According to LDA, a (11-20) slab of In3NAs2 [P3m1, trigonal] (8.0 Å thick film) has an IP of 5.19 eV.